Relaxed structures from a DFT study of Lu on Hf's site next to interstitial Cu in HfO2 (P21/c)

They can include metastable forms, forms that only their symmetry keeps from distorting, and reference structures, such as a clean host or a free molecule. Many lattices were held, and may come from another functional. Learned potentials proposed many of the starting structures, and made any amorphous part.

A supercell with the defect (1 Cu, 47 Hf, 1 Lu and 96 O atoms, charge -1, net moment 1 μB), relaxed in HSE06:
145
Lattice="-4.2489 10.3633 -5.2169 4.2489 10.3633 5.2169 11.0918 -5.1816 -5.2374" pbc="T T T"
Hf 7.742 5.391 -8.928
O 6.183 6.518 -7.96
O 6.658 3.84 -7.73
O 6.642 9.027 -7.727
O 8.473 0.884 -7.028
O 8.472 6.034 -7.038
O 3.39 6.071 -7.05
O 8.463 11.228 -7.044
Hf 5.084 4.964 -6.772
Hf 5.084 10.148 -6.756
Hf 7.301 2.38 -6.31
Hf 2.194 7.548 -6.314
Hf 7.305 7.549 -6.322
O 9.021 -1.718 -6.024
O 3.917 3.466 -6.039
O 9.022 3.456 -6.031
O 3.912 8.64 -6.035
O 9.017 8.618 -6.047
O -1.201 8.65 -6.021
O 10.849 -3.922 -5.352
O 5.734 6.425 -5.354
O 5.758 11.622 -5.362
O 10.858 11.646 -5.363
O 5.742 1.257 -5.342
O 10.846 1.256 -5.348
O 0.64 6.423 -5.343
O 10.729 6.362 -5.261
O 0.635 11.615 -5.346
O 6.217 3.921 -5.118
O 1.106 9.1 -5.109
O 6.217 9.104 -5.127
O 11.211 9.169 -5.064
O 8.042 1.729 -4.419
O 2.944 6.881 -4.435
O 8 6.922 -4.409
O -2.182 12.072 -4.425
O 2.941 12.076 -4.417
O 8.06 12.092 -4.441
Hf 4.643 2.801 -4.156
Hf 9.768 2.811 -4.155
Hf 4.663 7.966 -4.162
Hf 4.685 13.184 -4.164
Hf 9.777 13.175 -4.166
Hf 9.768 -2.373 -4.148
Hf -0.461 7.975 -4.145
Hf 9.735 7.973 -4.119
Hf -0.463 13.173 -4.137
Hf 6.873 0.218 -3.699
Hf 11.975 0.211 -3.712
Hf 1.755 5.388 -3.71
Hf 6.865 5.384 -3.705
Hf 11.979 5.395 -3.7
Hf 1.753 10.565 -3.7
Hf 6.903 10.575 -3.726
Hf 11.97 10.588 -3.701
Hf 6.886 15.769 -3.724
O 8.637 14.71 -3.463
O 3.532 14.793 -3.521
O 8.596 -0.858 -3.427
O 3.47 4.295 -3.419
O 8.596 4.321 -3.432
O -1.65 9.461 -3.407
O 3.484 9.454 -3.428
O 8.591 9.49 -3.411
O 0.143 11.649 -2.771
O 5.377 11.622 -2.765
O 5.307 1.337 -2.736
O 10.414 1.336 -2.744
O 0.188 6.503 -2.728
O 5.3 6.49 -2.735
O 10.415 6.52 -2.699
O 10.419 11.7 -2.742
O 5.33 16.904 -2.733
O 0.616 14.279 -2.562
O 5.948 14.265 -2.572
O 5.783 -1.324 -2.498
O 0.656 3.847 -2.494
O 5.782 3.838 -2.514
O 10.895 3.84 -2.53
O 0.674 9.006 -2.505
O 5.804 8.979 -2.519
O 10.891 9.028 -2.483
O 2.515 16.442 -1.853
O 2.507 0.879 -1.822
O 7.611 0.862 -1.812
O 2.494 6.033 -1.819
O 7.611 6.033 -1.811
O 12.712 6.024 -1.79
O 2.5 11.123 -1.794
O 7.631 11.238 -1.824
Cu 3.668 12.695 -1.833
Hf 4.25 15.308 -1.59
Hf 4.223 -0.213 -1.534
Hf -0.906 4.967 -1.509
Hf 4.218 4.955 -1.539
Hf 9.341 4.965 -1.54
Hf 4.246 10.037 -1.54
Hf -0.894 10.134 -1.526
Hf 9.33 10.15 -1.53
Hf -0.917 15.341 -1.529
Hf 1.324 2.369 -1.083
Hf 6.445 2.375 -1.089
Hf 11.554 2.384 -1.11
Hf 1.318 7.538 -1.089
Hf 6.456 7.535 -1.09
Hf 11.552 7.558 -1.088
Hf 6.427 12.756 -1.116
Hf 1.338 17.91 -1.1
Lu 1.161 12.77 -1.024
O 13.288 3.444 -0.838
O 3.039 3.46 -0.802
O 8.167 3.451 -0.834
O 3.06 8.58 -0.815
O 8.165 8.636 -0.819
O 2.925 14.051 -0.622
O 4.876 6.42 -0.121
O 9.981 6.444 -0.116
O 4.85 11.594 -0.137
O 0.236 3.926 0.113
O 5.359 3.913 0.088
O 10.501 3.945 0.052
O 0.261 9.083 0.102
O 5.354 9.091 0.103
O 10.461 9.112 0.116
O 5.367 14.267 0.108
O 0.246 19.48 0.106
O 2.067 6.886 0.801
O 7.164 6.947 0.793
O 12.3 6.934 0.792
O 7.174 12.08 0.774
O 2.078 17.243 0.786
O 2.076 12.062 0.893
Hf 3.783 7.977 1.088
Hf 8.898 7.992 1.077
Hf 3.748 13.198 1.125
Hf 6.002 5.403 1.511
Hf 6.005 10.583 1.515
O 2.566 4.289 1.808
O 2.614 9.477 1.806
O 7.729 9.507 1.795
O 2.57 14.662 1.882
O 4.424 6.537 2.495
O 4.448 11.696 2.502
O 4.931 9.034 2.712
Hf 3.357 10.146 3.689
